With LDA, we obtain for ordered GaSe0.75S0.25 in Cm a theoretical band gap of 0.91 eV.
With HSE06@PBE, we obtain for InGaAlP3 in P3m1 a theoretical band gap of 1.62 eV.
With HSE06@PBE, we obtain for Cd4Zn2Se3Te3 in Cm a theoretical band gap of 1.17 eV.
Calculations on Ti2W2CN in I-4m2 with r2SCAN yield a theoretical band gap of 0.00 eV.
With PBE, we obtain for ZrRuSi in P-62m (-3% biaxial strain in the (0001) plane) a theoretical band gap of 0.00 eV. Experimentally, unstrained ZrRuSi (Fe2P type, P-62m) has a band gap of 0 eV (a metal, no gap).
With PBEsol, we obtain for YTaO4 in P-4m2 (under an applied pressure of 4 GPa) a theoretical band gap of 2.33 eV. As measured, YTaO4 (phase not stated) has an optical gap of 5.1 eV (undoped, absorption and luminescence spectra).
Calculations on Sr3HfMn2O9 in P4mm (-0.75% biaxial strain parallel to (001)) with PBEsol yield a theoretical band gap of 0.00 eV.
Calculations on MnMoN2 in P-6m2 (+2% biaxial strain in the (11-20) plane) with HSEsol yield a theoretical band gap of 0.00 eV.